Simulation summary

At the EAM (force field) level, Ti5Ag (Cmmm, orthorhombic) shows a lowest zone-centre optic mode frequency (negative when imaginary) of 124.8 cm-1.
According to PET-OMAD-S (machine-learned potential), InAlN2 (P3m1) (at 2 GPa) has an isotropic average of the lattice thermal conductivity tensor at 300 K of 82.14 W/(m·K), a lattice contribution to the thermal conductivity normal to the c axis at 300 K of 92.26 W/(m·K), a lattice contribution to the c-axis thermal conductivity at 300 K of 61.91 W/(m·K) and a Tr(κL)/3 at 300 K with zero isotopic mass variance of 83.09 W/(m·K).
At the PET-OMAD-S (machine-learned potential) level, Ti2Zr4B3C (C2, monoclinic) (using the Hf2Zr4B3C cell parameters) (remark: without LO-TO splitting) shows a highest optical phonon frequency at Γ of 519 cm-1.
According to r2SCAN, Ca4Pt (Pm-3m, cubic) has an average volume per atom of 36 Å³ per atom.
According to optB86b-vdW, Zr4CN (Cmmm, orthorhombic) (biaxially strained by +1% in the (010) plane) has an average volume per atom of 17 Å³ per atom.
According to PBEsol, B5N3As2 (Amm2, orthorhombic) has a K0 of 139 GPa.
At the r2SCANh level, Li2NbSbO6 (R-3, rhombohedral) shows a computed band gap of 4.3 eV.
According to r2SCAN+D3(BJ), indium(II) selenide (C2/m, monoclinic) (remark: doubtful: it relaxed to a cell whose proportions differ from the given one's by over 8%) has a lowest zone-centre optic mode frequency (negative when imaginary) of 62.03 cm-1.